Calculated properties

formula & symmetry & system & experiment & theory & remark & result \\
\hline
Zn2SeS & P-4m2 & Se vacancy, in the growth that favours it most & - & r2SCAN with HSE06 band edges & further charges may be stable & charge-state +2 formation energy (E$_F$ at the VB maximum) -0.69 eV; charge-state +1 formation energy (E$_F$ at the VB maximum) 1.04 eV; charge-state 0 formation energy (E$_F$ at the VB maximum) 2.05 eV; charge-state -1 formation energy (E$_F$ at the VB maximum) 4.45 eV; charge-state -2 formation energy (E$_F$ at the VB maximum) 6.76 eV \\
ZrSi$_2$O$_6$ & No. 15 & interstitial hydrogen atom (H$_{i}$) & - & HSE06 hybrid DFT & - & (+/−) thermodynamic transition level above the valence band edge 4.85 eV; (+/−) thermodynamic transition level below the conduction band edge 1.93 eV \\
monoclinic gallium(III) oxide & - & complex formed by an oxygen vacancy defect and a substitutional calcium impurity at the gallium site (Vac$_{O}$–Ca$_{Ga}$) & - & HSE06 hybrid DFT & - & metastable (+/0) thermodynamic transition level above the valence band edge 3.49 eV; metastable donor ionization energy (+/0) 0.70 eV; metastable acceptor ionization energy (0/−) 2.55 eV; metastable (0/−) thermodynamic transition level below the conduction band edge 1.63 eV \\
BaAg$_2$GaSn & No. 44 & (001) slab, top layer Ba, then Ga and, on the other side, top layer Ag, then Sn & - & r2SCAN meta-GGA & - & mean surface energy γ 0.78 J m-2; mean tensile surface stress averaged over in-plane directions 0.3 N/m \\
Ti2Pd3 & Cmcm & (110) surface, ending in Pd over Ti & - & r2SCAN meta-GGA & - & surface energy σ 1.9 J m-2 \\
Zr$_6$RhTe$_2$ & No. 189 & single aluminum impurity atom & - & r2SCAN meta-GGA & it replaces Te & solution energy at the solubility limit -0.25 eV; relaxation volume ΔV$_{rel}$ -3.8 Å³ per solute atom \\
wurtzite gallium nitride & - & (10$\bar{1}$0) slab, top layer GaN, then GaN, from the bulk band edges & GaN (P63mc): ionisation energy 7.5 eV (p-type; sum of electron affinity and band gap) & r2SCAN meta-GGA & - & ionization energy 6.0 eV \\
Cu$_2$SiSe$_{2.688}$S$_{0.312}$ & No. 9 & random mixed crystal & - & HSE06 hybrid DFT & - & calculated band-gap energy 1.5 eV \\
Ruddlesden–Popper NaPrTiO$_4$ & - & (001) slab, top layer Na, then O, from the bulk band edges & - & HSE06 hybrid DFT & 4f levels left out & E$_{vac}$ − E$_{CBM}$ 1.5 eV \\
La$_2$CuS$_4$ & No. 14 & (001) slab, top layer S, then La, from the bulk band edges & - & r2SCAN meta-GGA & - & E$_{vac}$ − E$_{CBM}$ 2.2 eV \\
Sr$_4$AlNbO$_8$ & No. 14 & interstitial hydrogen atom (H$_{i}$), at the chemical potential limit most favorable to the defect & - & r2SCAN with HSE06 band edges & - & charge-state +1 formation energy (E$_F$ at the VB maximum) -2.12 eV; charge-state -1 formation energy (E$_F$ at the VB maximum) 5.37 eV \\
monoclinic NaSbS2 & C2/c & S on Sb's site & - & r2SCAN with HSE06 band edges & further charges may be stable & (+/−) thermodynamic transition level above the valence band edge 0.15 eV; (+/−) thermodynamic transition level below the conduction band edge 1.42 eV \\
α-quartz silica & No. 154 & complex formed by a native oxygen interstitial and a substitutional arsenic impurity at the silicon site (O$_{i}$–As$_{Si}$) & - & HSE06 hybrid DFT & - & (+/0) thermodynamic transition level above the valence band edge 2.27 eV; donor ionization energy (+/0) 5.51 eV; acceptor ionization energy (0/−) 2.86 eV; (0/−) thermodynamic transition level below the conduction band edge 4.92 eV \\
SrSnP & No. 129 & (001) slab, top layer SrP, then Sn & - & r2SCAN+rVV10 & - & surface relaxation Δz of the outer P atoms (relative to the slab center, outward positive) 0.06 Å; surface relaxation Δz of the outer Sr atoms (relative to the slab center, outward positive) -0.11 Å \\
PdNF & No. 2 & (101) slab, top layer F, then Pd & - & r2SCAN+rVV10 & - & surface relaxation Δz of the outer F atoms (relative to the slab center, outward positive) -0.34 Å \\
Mg2GeO4 & Pnma & Ge on Mg's site, site 4c at 0.22 0.25 0.49 & - & r2SCAN with HSE06 band edges & further charges may be stable & zero-phonon line (ZPL) for hole capture at q = 0 3.47 eV; relaxation energy for hole capture in charge state 0 1.33 eV; mean phonon energy E$_{ph}$ for capture of a hole by the 0 charge state 62 meV; S (Huang–Rhys, lower bound) for h⁺ capture at q = 0 21.4; ΔE$_b$ (classical, nonradiative hole capture, q = 0) 0.86 eV; E$_{em}$ (radiative h⁺ capture, initial charge 0) 2.14 eV \\
silicon oxide phosphate & No. 148 & oxygen vacancy defect (Vac$_{O}$), crystallographic site 18f, atomic coordinates (0.06, 0.21, 0.96) & - & r2SCAN with HSE06 band edges & further charges may be stable & (2+/0) thermodynamic transition level above the valence band edge 2.71 eV; (2+/0) thermodynamic transition level below the conduction band edge 5.13 eV; acceptor ionization energy (0/−) 7.13 eV; (0/−) thermodynamic transition level below the conduction band edge 0.71 eV; (−/2−) thermodynamic transition level above the valence band edge 7.74 eV; (−/2−) thermodynamic transition level below the conduction band edge 0.10 eV \\
CdSnAsP & No. 24 & substitutional nickel impurity at the tin site (Ni$_{Sn}$) & - & HSE06 hybrid DFT & - & (−/2−) thermodynamic transition level above the valence band edge 0.65 eV; (−/2−) thermodynamic transition level below the conduction band edge 0.10 eV \\
C40 titanium disilicide & No. 180 & (10$\bar{1}$1) slab, top layer 2 Si, then Si and, on the other side, top layer Si, then TiSi & - & r2SCAN meta-GGA & - & mean surface energy γ 1.92 J m-2; mean tensile surface stress averaged over in-plane directions 0.7 N/m \\
SrCu4Sn2 & I4/mcm & (310) surface, ending in Cu over Sn & - & r2SCAN meta-GGA & - & surface energy σ 0.9 J m-2 \\
Rb$_2$PtC$_2$ & No. 164 & (11$\bar{2}$0) slab, top layer Rb$_2$PtC$_2$, then Rb$_2$PtC$_2$, from the bulk band edges & - & r2SCAN meta-GGA & - & ionization energy 2.6 eV \\
InGaAlSb3 & Imm2 & In vacancy, in the growth that favours it most & - & r2SCAN+rVV10 with HSE06 band edges & further charges may be stable & defect formation energy at mid-gap 1.78 eV \\
V3Cr2Ga & P4/mmm & (101) surface, ending in 0.5 Cr (out of VCr) over VCr0.5 (out of VCr) and VGa & - & r2SCAN meta-GGA & - & surface energy σ 2.4 J m-2 \\
B-tantala & - & tantalum vacancy defect (Vac$_{Ta}$) & - & r2SCAN with HSE06 band edges & - & (+/0) thermodynamic transition level above the valence band edge 0.92 eV; donor ionization energy (+/0) 3.77 eV; acceptor ionization energy (0/−) 1.74 eV; (0/−) thermodynamic transition level below the conduction band edge 2.95 eV; (−/2−) thermodynamic transition level above the valence band edge 2.20 eV; (−/2−) thermodynamic transition level below the conduction band edge 2.49 eV \\
Sr$_3$Sn$_2$O$_7$ & No. 63 & (001) slab, top layer half a layer of O, then Sr$_3$Sn$_2$O$_3$, from the bulk band edges & - & r2SCAN meta-GGA & - & E$_{vac}$ − E$_{CBM}$ 3.6 eV \\
monoclinic arsenic selenide & - & arsenic-on-selenium antisite defect (As$_{Se}$), Wyckoff position 4e at (0.13, 0.62, 0.6) & - & HSE06 hybrid DFT & further charges may be stable & luminescence band width at 300 K for capture of a hole by the defect with charge -1 0.32 eV \\
h-BN & P63/mmc & N on B's site next to a vacancy of B & - & HSE06 hybrid DFT & the host may rearrange around N_B–v_B(-3); N_B–v_B(-3) may not be converged & (2−/3−) thermodynamic transition level above the valence band edge 4.84 eV; (2−/3−) thermodynamic transition level below the conduction band edge 0.71 eV \\
NaTiI$_4$ & No. 10 & - & - & r2SCAN+U+rVV10 & - & E$_{exf}$ 11.7 meV/Å²; energy cost per atom of exfoliating a layer 62 meV/atom; single-layer ionization energy (IE) 6.42 eV \\
indium(I) chloride & No. 63 & - & - & r2SCAN+rVV10 & - & E$_{exf}$ 20.6 meV/Å²; energy cost per atom of exfoliating a layer 96 meV/atom; single-layer ionization energy (IE) 5.63 eV; monolayer electron affinity 2.39 eV; layer thickness between outermost atomic planes 3.57 Å \\
bismuth(III) oxide & No. 14 & native oxygen interstitial (O$_{i}$) & - & r2SCAN with HSE06 band edges & further charges may be stable & (0/2−) thermodynamic transition level above the valence band edge 1.08 eV; (0/2−) thermodynamic transition level below the conduction band edge 2.25 eV \\
hafnium silicate & No. 141 & complex formed by a substitutional yttrium impurity at the hafnium site and a substitutional phosphorus impurity at the silicon site (Y$_{Hf}$–P$_{Si}$) & - & HSE06 hybrid DFT & - & metastable acceptor ionization energy (0/−) 6.91 eV; metastable (0/−) thermodynamic transition level below the conduction band edge 0.33 eV; metastable (−/2−) thermodynamic transition level above the valence band edge 5.03 eV; metastable (−/2−) thermodynamic transition level below the conduction band edge 2.21 eV \\
Sr$_3$Cr$_2$MoO$_9$ & No. 164 & (01$\bar{1}$1) slab, top layer Cr$_2$MoO$_6$, then Sr$_3$O$_3$ and, on the other side, top layer Sr$_3$O$_3$, then Cr$_2$MoO$_6$ & - & r2SCAN+U & - & mean surface energy γ 1.33 J m-2; occupied surface-state level above the bulk VBM 0.43 eV; mean tensile surface stress averaged over in-plane directions 2.0 N/m \\